Simulation summary

Crystal; Symmetry; System; Method; Change in total magnetization of the cell upon insertion of one F atom [μ_B]
TaNb₄C₄; I4/m; F in an interstitial position (Fᵢ); r²SCAN; 0.00
InAlO₂; R-3m; F in an interstitial position (Fᵢ); r²SCAN; 0.00
Nb₅Ge; Cmmm; F in an interstitial position (Fᵢ); r²SCAN; 0.00
inverse spinel magnesium gallium oxide; Imma; F in an interstitial position (Fᵢ); r²SCAN; 1